First-principles data

low-cristobalite SiO2 (101) facet terminated by single silanols at 4.9/nm², surface O atom (bonded to Si, and to Zn of the adsorbate; 0.3 Å below the adsorbate-free surface's top heavy atom) beside the adsorbed product of the step Zn-O-H* + HfCl4 → Zn-O-HfCl3* + HCl (earlier: ZnMe2 binds at O-H and loses Me as CH4, then H2O replaces the grafted group's Me with OH, releasing CH4), adsorbate coverage of 0.61 per nm²
functional: r²SCAN ΔSCF on r²SCAN+rVV10 geometries
remark: its lab check passed, but had no case like this; the product may have lower forms
O 1s core-level binding energy (CLBE, from the surface's pre-adsorption vacuum level, aligned to one measured peak): 536.45 eV
ΔBE(O 1s) vs. the substrate peak: -1.52 eV
initial-state O 1s chemical shift referenced to the substrate signal: -1.12 eV
relaxation contribution to the O 1s chemical shift with respect to the substrate peak: -0.40 eV